First-principles data

According to r2SCAN, from the optical spectrum, Hf2Zr2CN3 [R-3m] has a ħω_p (Drude) of 6.93 eV.